Simulation summary

Q: What does PBEsol on r2SCAN geometries give for the recoil ejection of Cl from the surface of Si(111), with one Cl on each top Si atom (kick along the outward normal to the Cl atom, which has 1 Cl-Si bond to the surface and is outermost, 1.15 nm² cell at 0 K) (remark: the same calculation in r2SCAN missed its lab check on differences between elements' cohesive energies)?
A: The unrelaxed removal energy of neutral Cl (all atoms fixed) is 4.29 eV.

Q: What does BEEF-vdW on rescaled rev-vdW-DF2 geometries give for substitutional Hf on one Si site 4.6 Å below the Si-terminated NiSi$_2$(111) surface (remark: the same calculation in rev-vdW-DF2 missed its lab check on pure metals)?
A: The substitutional energy of Hf at the Si site (μ_Hf and μ_Si from the pure solids) is 0.09 eV.

Q: What does RPBE//r2SCAN+rVV10 give for the reaction 1/2 S2(g) → S(surface) on S adsorbed on clean Al(110), coverage 1.1 nm⁻² (0.90 nm² surface cell) (remark: r2SCAN+rVV10 missed its lab check)?
A: The mean ΔE$_{rxn}$ from zero up to this coverage is -2.15 eV.

Q: What does optB88-vdW//rev-vdW-DF2 give for AlH(CH$_3$)$_2$Cl/Al$_3$Ta(110) (Al-terminated) (remark: the same calculation in rev-vdW-DF2 missed its lab check)?
A: The formation energy relative to Al(s), CH$_4$(g), HCl(g) and H$_2$(g) is -1.71 eV.

Q: What does r2SCAN+rVV10//rev-vdW-DF2 give for the reaction Ru(CH3C(O)CHC(CH2)O)(acac)(CO)2* → Ru(acac)(CO)2* + CH3C(O)CHC(CH2)O* on Ru(10-15) (acac: acetylacetonate) (remark: the same calculation in rev-vdW-DF2 missed its lab check; the barrier may be far too high, as the path may not begin at the reactant's lowest pose)?
A: The activation energy (E$_a$) relative to the adsorbed reactant state is 0.54 eV.

Q: What does r²SCAN give for Cu occupying Si sites at the (211) twin boundary of C11b WSi$_2$ (ground-state solute position, one solute per 0.85 nm² of boundary)?
A: The smallest Cu-Si spacing around the Cu solute is 2.41 Å, the smallest Cu-W spacing around the Cu solute is 2.74 Å, the Bader charge of the Cu solute is -0.01 e and the copper solute atomic volume from Voronoi analysis is 15.1 Å^3.

Task: estimate the r2SCAN + transition-state theory result for an O vacancy in amorphous In-Ga-Zn oxide (In:Ga:Zn = 2:1:1) (171-atom sample no. 1) (remark: a learned potential made the glass; not checked against measurements; corrected for the glass's own relaxation).
Answer: log₁₀(D / cm² s⁻¹) at 100 °C for E$_F$ = E$_{CBM}$, including trapping at q = 0 -20.7, log₁₀(D / cm² s⁻¹) at 200 °C for E$_F$ = E$_{CBM}$, including trapping at q = 0 -16.6, log₁₀(D / cm² s⁻¹) at 300 °C for E$_F$ = E$_{CBM}$, including trapping at q = 0 -13.8 and log₁₀(D / cm² s⁻¹) at 400 °C for E$_F$ = E$_{CBM}$, including trapping at q = 0 -11.9

Task: estimate the optB88-vdW//rev-vdW-DF2 result for the decomposition of adsorbed CHNH to adsorbed CNH and adsorbed H on silicon-terminated HfSi(210) (indexed with b < c < a) (remark: the same calculation in rev-vdW-DF2 missed its lab check).
Answer: activation energy (E$_a$) relative to the adsorbed reactant state 0.90 eV

Q: What does ωB97M-V//ωB97X-D3(BJ) give for the gas-phase dissociative electron attachment e⁻ + GeHEt3 → GeHEt2⁻ + C2H5 (remark: not checked against measurements)?
A: The thermochemical onset at 0 K is 1.87 eV.

Q: What does RPBE//r2SCAN+rVV10 give for the removal of one surface atom as AlO(g) on initially bare RuAl(110), after adsorbing 16.0 O per nm² (1.00 nm² cell) (remark: not checked against measurements; a rebuilt layer, which a real surface needn't reach; an upper bound; r2SCAN+rVV10's magnetism here may be an artefact)?
A: The E$_{removal}$ (easiest site found, any ligands from the surface) is 6.12 eV.

Q: What does LAK on r2SCAN geometries give for an O atom (bonded to 3 In and 1 Ga; 2.99 Å from the defect) at an O vacancy (charge +2; the missing O was bonded to 2 In and 2 Ga; nearest metals Ga at 2.2 Å, In at 2.6 Å, In at 2.7 Å, Ga at 2.7 Å and Ga at 3.4 Å) in non-crystalline In-Ga oxide of metal composition In:Ga = 2:1 (remark: such values missed their lab check; a learned potential made the glass)?
A: The ¹⁷O NMR quadrupolar coupling parameter C_Q is 1.48 MHz.

Q: What does ωB97M-V//ωB97X-D3(BJ) give for gaseous B(PH3) (name: (phosphine)boron) (remark: a ground state's spin is unsure)?
A: The multiplicity of the electronic ground state is 2.

Task: estimate the r2SCAN-D4/SMD//B3LYP-D4 result for the aqueous reaction H3PO4 + Sc(OH)2(OScF(OH)(H2O))(H2O) → ScF(OH)(OP(O)(OH)2)(H2O) + Sc(OH)3(H2O) (undissociated molecules at 1 mol/L in pure water, no explicit solvent) (remark: checked against only a few measurements).
Answer: G(products) − G(reactants) at 25 °C -11.5 kJ mol⁻¹

Task: estimate the r2SCAN+rVV10 result for the reaction Ru(tmm)(CO)3 → Ru(tmm)(CO)2* + CO* (Ru(tmm)(CO)3 = tricarbonyl(trimethylenemethane)ruthenium) at a full inhibitor layer of trimethoxy(propyl)silane (bound by Si(nPr)(OMe)3 → SiC5H13O2* + CH2O* + ½ H2; 2.0 per nm²) on clean tungsten (110) surface (1.48 nm² supercell) (remark: not checked against measurements; a spectator ligand has slipped on or left its metal; other bonds change too; the inhibitors move aside, over an unknown barrier).
Answer: reaction energy from the separated reactants to the adsorbed products -0.24 eV

Task: estimate the r2SCAN+rVV10 result for an inhibitor layer of butyltrihydroxysilane (bound by Si(nBu)(OH)3 → SiC4H11O3* + ½ H2) on clean TiN(100) surface (1.78 nm² supercell) (remark: this method missed its lab check on layers' densities and losses; its electronic state is in doubt).
Answer: ΔE$_{rxn}$ per added molecule, 0 → 0.6 nm⁻² -2.64 eV, ΔE$_{rxn}$ per added molecule, 0.6 → 1.1 nm⁻² -3.35 eV, ΔE$_{rxn}$ per added molecule, 1.1 → 1.7 nm⁻² -3.11 eV, ΔE$_{rxn}$ per added molecule, 1.7 → 2.2 nm⁻² -3.21 eV, ΔE$_{rxn}$ per added molecule, 2.2 → 3.4 nm⁻² -2.87 eV and ΔE$_{rxn}$ per added molecule, 3.4 → 3.9 nm⁻² -3.14 eV

Q: What does r2SCAN+rVV10 give for the band of the symmetric C-H stretch of CH3 bonded to Si (6 modes per cell) on amorphous SiO2 with 4.1 Si-CH3 per nm² (1.5 nm² cell) (remark: such values missed their lab check in r2SCAN+rVV10; one small patch, and a learned potential made the glass)?
A: The mean harmonic wavenumber weighted by IR intensity is 3038 cm^-1, the Morse-estimated fundamental ν$_{01}$ is 2914 cm^-1 and the harmonic wavenumber after deuteration (H → D) is 2186 cm^-1.

Q: What does ωB97M-V//PBE0-D3(BJ) give for the gas-phase reaction WI6 → WI5 + I (remark: unsure, as CCSD(T) disagrees)?
A: The bond dissociation enthalpy at 298 K is 0.1 kJ mol⁻¹, the G(products) − G(reactants) at 298 K and 1 bar is -47 kJ mol⁻¹, the G(products) − G(reactants) at 500 K and 1 bar is -80 kJ mol⁻¹ and the G(products) − G(reactants) at 700 K and 1 bar is -114 kJ mol⁻¹.

Q: What does PBEsol give for tetragonal (P42/nmc) HfO2 with Ba on 3.12% of the cation sites and compensating vacancies on 1.56% of the O sites (clamped to the polar phase's (111) plane at -3% biaxial strain, in its own lowest orientation, one quasi-random Hf31BaO63 cell) (remark: the same calculation in r2SCAN+rVV10 missed its lab check; the tetragonal cell is distorted, and is tetragonal only on average)?
A: The mean static relative permittivity at constant strain is 26.9, the out-of-plane static dielectric constant (constant strain, fourfold axis ~55° from the surface normal) is 31.5, the lowest principal static dielectric constant at constant strain is 20.9, the intermediate principal static dielectric constant (strain-clamped) is 27.9 and the greatest principal value of the static relative permittivity tensor at zero strain change is 32.0.

Q: What does LDA on r2SCAN geometries give for the γ-line for a rigid shift of 1/2[1$\bar{1}$0] on the (111) plane of TiC (titanium monocarbide) in Fm$\bar{3}$m, cubic (remark: not checked against measurements)?
A: The unstable stacking fault energy γ$_{usf}$ with in-plane relaxation also allowed is 3053 mJ/m².

Q: What does B2GP-PLYP-D3(BJ)//ωB97X-D3(BJ) give for the gas-phase dissociative ionization e⁻ + AlCl2(NHMe) → AlCl2 + NHMe⁺ (rearranged) + 2 e⁻ (remark: not checked against measurements)?
A: The thermochemical onset at 0 K is 10.21 eV.

Task: estimate the HSE06 result for (Na, Ga)-codoped w-ZnO with Na on 25% and Ga on 25% of cation sites (zero stress, single Zn$_{24}$Na$_{12}$Ga$_{12}$O$_{48}$ SQS, monodomain state) (remark: the same calculation in r2SCAN+rVV10 missed its lab check).
Answer: d33 piezoelectric coefficient 12.9 pm/V, d31 piezoelectric coefficient -5.7 pm/V, d15 piezoelectric coefficient -8.1 pm/V and d$_{33}$,f of a substrate-clamped film along the c axis 7.44 pm/V

Q: What does optB88-vdW//r2SCAN+rVV10 give for the reaction [C4H10N]* + MoO2Cl2 → Cl* + [C4H10N]MoO2Cl* at a full inhibitor layer of butylamine (bound by BuNH2 → C4H10N* + ½ H2; 5.9 per nm²) on clean molybdenum (110) surface (1.54 nm² supercell) (remark: not checked against measurements; other bonds change too)?
A: The reaction energy from the separated reactants to the adsorbed products is -2.07 eV and the overall reaction energy, separated reactants to separated products is 0.50 eV.

Q: What does PBEsol + Landauer transport give for C_i at the asymmetric Σ27 GB of fcc Rh, (1 $\bar{4}$ 1)/($\bar{1}$1 $\bar{4}$ 5), θ = 35.4° (site 117 of 129, sorted from most to least stable with an ML potential, 1.09 solute atoms nm⁻²) (remark: the same calculation in r2SCAN missed its lab check on pure metals' clean boundaries)?
A: The RA_doped − RA_clean is 0.037 fΩ m², the AR is 0.493 fΩ m², the R̄ (incident from (1 $\bar{4}$ 1) grain) is 53.7 %, the R̄ (incident from ($\bar{1}$1 $\bar{4}$ 5) grain) is 53.3 % and the conductance per area from the Landauer formula is 1.086 ×10¹⁵ S/m².

Q: What does PBEsol on HSE06 geometries give for interstitial H (charge +1; 0.9 Å into the Si from the interface; nearest its centre are H at 0.0 Å, Si at 1.5 Å and O at 2.4 Å) in a stack of Si(001)–Si$_4$O$_5$N$_2$ interface (remark: atoms' shifts narrowly missed their lab check; one small model of the interface)?
A: The defect-induced initial-state Si 2p core-level shift for one atom 3.3 Å from the defect center is 0.43 eV, the defect-induced initial-state N 1s core-level shift for one atom 3.3 Å from the defect center is 0.21 eV, the defect-induced initial-state Si 2p core-level shift for one atom 3.8 Å from the defect center is 0.29 eV and the defect-induced initial-state Si 2p core-level shift for one atom 3.9 Å from the defect center is 0.29 eV.

Q: What does PBE0-D3(BJ) on r2SCAN+rVV10 geometries give for the reaction Si-O + HF → Si-F + H-O of one molecule with one Si-O bond in SiO$_2$ glass with six Si atoms per OH group (represented by Si$_{36}$O$_{75}$H$_6$) (one typical bond, r = 1.62 Å, θ(Si–O–Si) = 142°, nearest neighbors of attacked Si: 4 O, of leaving O: 2 Si) (remark: barely checked against measurements; the glass is a bond-switching model; probably about 0.2 eV too low, to judge by coupled cluster on molecules)?
A: The E$_{TS}$ (vs. free gas + empty glass) is 0.94 eV and the activation energy relative to the molecule's lowest-energy state next to the bond is 1.44 eV.

Task: estimate the RPBE result for N_i at the Σ5 (310)[001] STGB of CsCl-type NiAl (1 solute atom per 0.78 nm²) (remark: not checked against measurements).
Answer: change in ideal work of separation per segregant atom, Rice-Wang thermodynamic model, segregant remaining at its as-fractured site (negative if embrittling) -0.35 eV

Task: estimate the r2SCAN+rVV10 result for a free-standing (010) slab of monoclinic (P21/c) Hf$_{0.5}$Zr$_{0.5}$O$_2$ with 5 cation layers (alternating Hf and Zr planes, bare surfaces) (remark: not checked against measurements; it may have no barrier to the lower form; only metastable; the k-mesh can miss a band edge).
Answer: ionization energy (IE) on the side with the higher vacuum energy 7.77 eV, ionisation energy on the lower-vacuum-level side 7.59 eV, depth of the conduction band minimum below the higher of the two surface vacuum levels 4.06 eV, electron affinity χ at the face with the lower vacuum level 3.89 eV and computed electronic band gap (counting any surface states) 3.7 eV

Q: What does r²SCAN give for SiGe (F-43m) with Bi on 1.56% of the Si sites (3.7×10²⁰ cm⁻³) (ordered alloy, periodic array of neutral dopants, at the undoped r2SCAN lattice, no spin-orbit coupling) (remark: not checked against measurements)?
A: The height of the Fermi level above the conduction band bottom is 0.133 eV.

Task: estimate the r2SCAN+rVV10 result for a t-HfO$_2$ (112) slab in vacuum (P42/nmc, 8 cation layers) (5 adsorbed H$_2$O per face per 36 Å² surface unit cell, indices based on a 3.6 × 3.6 × 5.2 Å unit cell) (remark: not checked against measurements; the film left that phase as it relaxed, and what it became depends on the search).
Answer: mean cation q$_{Bader}$ (cation layer 1 from the surface, two-face average) 2.68 e, mean cation q$_{Bader}$ (cation layer 2 from the surface, two-face average) 2.66 e, mean cation q$_{Bader}$ (cation layer 3 from the surface, two-face average) 2.66 e and mean cation q$_{Bader}$ (cation layer 4 from the surface, two-face average) 2.66 e

Task: estimate the B3LYP-D4/C-PCM with no outer waters result for the aqueous [LaF$_5$(OH)]³⁻ ion (six-coordinate octahedral, total spin 0).
Answer: La-F distance 2.398 Å and bond distance between lanthanum and the hydroxyl oxygen 2.422 Å

Q: What does transition-state theory on r2SCAN+rVV10 give for the reaction Hf(NEtMe)4 → Hf(NEtMe)3* + NEtMe* (Hf(NEtMe)4 = tetrakis(ethylmethylamido)hafnium) at a full inhibitor layer of acetylacetone (enol) (bound by Hacac → C5H7O2* + ½ H2; 2.7 per nm²), less one molecule per cell, on clean copper (111) surface (at a gas pressure of 10 Pa, in a 1.48 nm² simulation cell) (remark: not checked against measurements; an unconfirmed saddle; the inhibitors move aside, over an unknown barrier; with estimated vibrations)?
A: The lg(A/s⁻¹) for the forward reaction of the adsorbed reactant, T = 250 °C is 10.9 and the log10 of the rate constant from the adsorbed state in s⁻¹ at 250 °C is -0.2.

Task: estimate the r2SCAN+rVV10 result for polar orthorhombic (Pca21) ZrO2 with Ce on 3.12% of the cation sites (stress-free, one quasi-random Zr31CeO64 cell, lowest unconstrained path found for polarization reversal in 32 formula units).
Answer: transition-state cell volume normalised by the number of cation sites 34.20 Å^3 and computed electronic band gap (at the transition state) 2.6 eV